- ordered PTeSe0.5S0.5 [P-1]: DFT (PBEsol) orientationally averaged effective hole mass (harmonic average) 0.232 m₀